* gaseous HfF2(OH)2, name: difluorodihydroxohafnium: ωB97M-V without VV10//ωB97X-D3(BJ) (remark: not checked against measurements) static electronic polarizability (αxx + αyy + αzz)/3 6.58 Å3